First-principles data

* MgSn$_4$N$_5$ (Immm): DFT (r2SCAN) volume 13.3 Å³ per atom
* RbGaBr$_6$ (P1): DFT-PBEsol (remark: doubtful) mean electron mass 1.94 electron masses
* C$_4$H$_8$N$_3$O$_4$P (P1), at 4.5 GPa: HSE06+BSE binding energy of the lowest direct exciton 1.260 eV, energy of the lowest bright exciton 3.271 eV, refractive index at 589 nm with excitons 1.938
* PdCo$_2$PtGe$_2$ (Amm2), at 1.5 GPa: vdW-DF2 density of states within about 0.4 eV of the Fermi level 0.689 states/eV per atom, largest spin moment on one atom 1.112 μB
* barium hexaboride (Pm-3m): rSCAN (remark: doubtful: the gap is so narrow that the bands may be crossed or inverted) theoretical smallest direct gap 0.016 eV
* Si2SO3 (Cc), P1 order with 54% unlike pairs: hybrid DFT (HSE06) volume 16.2 Å³ per atom
* CsCl-type AgSc: AM05 density of states within about 0.2 eV of the Fermi level 0.874 states/eV per atom, mean Fermi velocity 4.279 10⁵ m/s
* H$_4$Pb$_2$CuO$_4$Br$_2$ (P4mm), on the lattice of H4Pb2CuO4Cl2: SCAN net moment 0.08 μB per atom
* Cu3VO4 (I-42m): DFT-PBEsol volume 11.4 Å³ per atom
* GeSi5 (P-3m1), +2% uniaxial strain along [0001]: DFT-PBEsol volume 20.8 Å³ per atom
* K$_6$Na$_6$BiP$_3$ (Cm): PET-MAD-S 1.6 (machine-learned potential) lowest optical phonon at the zone centre (negative if imaginary) 52.44 cm⁻¹
* Co$_6$Cu$_3$AlIn$_2$ (C2/m): DFT-PBEsol volume 12.3 Å³ per atom